First-principles data

r2SCAN+rVV10 gives a C atom (in C3H6O; bonded to 3 H and C; C-C 1.52 Å) of reacted acetone (inserted into a surface Si-O bond) on amorphous SiO2 surface with OH at an areal density of 4.1 nm⁻² (coverage 0.69 per nm²) (remark: one small patch, and a learned potential made the glass; the surface is metastable, as it has a lower form; other products may be lower) a C–H bond length of 1.09 Å and a vertical distance above the highest heavy atom of the adsorbate-free surface of -0.6 Å. r2SCAN+rVV10 gives a C atom (in C5H9O2; bonded to H, O and 2 C) of reacted acetylacetone (enol) (turned into C5H9O2 (with H from the slab, on Si)) on Si(111):H with a single H on every topmost Si atom (coverage 0.87 per nm²) (remark: other products may be lower) a C–H bond length of 1.10 Å, a C–O bond length of 1.46 Å, a lower end of the C–C bond-length range of 1.50 Å, an upper end of the C–C bond-length range of 1.52 Å and a vertical distance above the highest heavy atom of the adsorbate-free surface of 2.5 Å. r2SCAN+rVV10 predicts that a C atom (bonded to 3 H and In; one of 3 alike) of intact adsorbed InMe3 on amorphous Al2O3 surface with OH at an areal density of 7.2 nm⁻² (coverage 0.90 per nm²) (remark: one small patch, and a learned potential made the glass; the surface is metastable, as it has a lower form; at best metastable, as a reacted form is lower; a bond of the surface opens) has a C–H bond length of 1.09 Å, a C–In bond length of 2.19 Å and a vertical distance above the highest heavy atom of the adsorbate-free surface of 0.5 Å. r2SCAN+rVV10 predicts that a C atom (bonded to H, C and 2 Co, and to Ir of the surface) of intact adsorbed dicobalt hexacarbonyl tert-butylacetylene on p(2×2)-O/Ir(111) (0.25 ML, fcc hollow) (coverage 0.98 per nm²) (remark: at best metastable, as a reacted form is lower) has a C–H bond length of 1.23 Å, a carbon–carbon bond length of 1.38 Å, a minimum bond distance r_min(C–Co) of 2.04 Å, a longest C–Co bond length of 2.13 Å, an adsorbate–substrate bond distance d(C–Ir) of 2.07 Å and a vertical distance above the highest heavy atom of the adsorbate-free surface of 1.1 Å. r2SCAN+rVV10 gives a C atom (bonded to H and 2 C, and to Ru of the surface; C-C 1.44 Å, C-surface Ru 2.59 Å) of intact adsorbed PhSH on clean Ru(0001) (coverage 0.99 per nm²) (remark: at best metastable, as a reacted form is lower) a C–H bond length of 1.10 Å and a vertical distance above the highest heavy atom of the adsorbate-free surface of 2.0 Å. r2SCAN+rVV10 predicts that a C atom (bonded to 3 H and C; one of 8 alike) of intact adsorbed Hf(OiPr)4 on β-Si3N4(0001) with 6.0 NH2 and 6.0 NH per nm² (coverage 0.67 per nm²) has a C–H bond length of 1.09 Å, a carbon–carbon bond length of 1.52 Å and a vertical distance above the highest heavy atom of the adsorbate-free surface of 6.0 Å. r2SCAN+rVV10 gives a C atom (bonded to H, 2 C and Hf; one of 10 alike) of intact adsorbed HfCp2Me2 on Mo(110)-(2×1) with 0.5 ML of O in threefold hollow sites (coverage 0.89 per nm²) (remark: at best metastable, as a reacted form is lower) a C–H bond length of 1.08 Å, a lower end of the C–C bond-length range of 1.41 Å, an upper end of the C–C bond-length range of 1.42 Å, a C–Hf bond length of 2.49 Å and a vertical distance above the highest heavy atom of the adsorbate-free surface of 4.4 Å. r2SCAN+rVV10 gives a C atom (bonded to 3 H and C; C-C 1.53 Å; one of 3 alike) of intact adsorbed SiH3(NiPr2) on bare amorphous InGaZnO4 (coverage 0.86 per nm²) (remark: one small patch, and a learned potential made the glass; partly dissociated, with a bond stretched by over 18%; at best metastable, as a reacted form is lower; a bond of the surface opens) a C–H bond length of 1.09 Å and a vertical distance above the highest heavy atom of the adsorbate-free surface of 3.2 Å. r2SCAN+rVV10 gives a C atom (in C8H23HfN4; bonded to 3 H and N; one of 7 alike) of reacted Hf(NMe2)4 (split into C8H23HfN4 (on W) and H (on W)) on clean W(110) (coverage 0.88 per nm²) (remark: other products may be lower) a C–H bond length of 1.10 Å, a C–N bond length of 1.47 Å and a vertical distance above the highest heavy atom of the adsorbate-free surface of 3.0 Å. r2SCAN+rVV10 gives a C atom (bonded to 2 H and 2 C; one of 2 alike) of intact adsorbed BuSH on bare (100) face of TiN (coverage 0.86 per nm²) a C–H bond length of 1.10 Å, a carbon–carbon bond length of 1.52 Å and a vertical distance above the highest heavy atom of the adsorbate-free surface of 3.4 Å. r2SCAN+rVV10 gives a C atom (bonded to 3 H and C; one of 2 alike) of intact adsorbed acetylacetone (enol) on fluorinated (-111) facet of m-HfO2 (θ_F = 18.3 nm⁻²) (coverage 0.76 per nm²) (remark: the surface is metastable, as it has a lower form; a bond of the surface opens) a C–H bond length of 1.09 Å, a carbon–carbon bond length of 1.49 Å and a vertical distance above the highest heavy atom of the adsorbate-free surface of 2.4 Å. r2SCAN+rVV10 predicts that a C atom (bonded to 3 H and Si; one of 3 alike) of intact adsorbed SiMe3Cl on bare (110) face of RuAl (coverage 1.00 per nm²) (remark: at best metastable, as a reacted form is lower) has a C–H bond length of 1.09 Å, a C–Si bond length of 1.86 Å and a vertical distance above the highest heavy atom of the adsorbate-free surface of 5.5 Å.